Computed values

Calculations on tetragonal Pb2TeSe [P4/mmm] with rev-vdW-DF2 (remark: doubtful: it includes the strain energy of another functional's geometry) yield an energy of mixing from PbSe and PbTe in the Fm-3m structure of 35.13 meV/atom.